HSE run on InCuSiSe4 (space group I-4), at the lattice parameters of CuGaSiSe4 finished: calculated direct gap E_g,dir = 2.309 eV